At the LAK on r2SCAN geometries level, an O atom (bonded to 1 In and 3 Zn; 3.91 Å from the defect) at an O vacancy (charge 0; the missing O was bonded to 3 In and 1 Zn; nearest metals Zn at 1.6 Å, In at 2.1 Å, In at 2.3 Å, In at 2.8 Å and In at 2.9 Å) in amorphous In-Ga-Zn oxide (In:Ga:Zn = 5:1:6) (remark: such values missed their lab check; a learned potential made the glass) shows a C_Q(¹⁷O) of -1.40 MHz.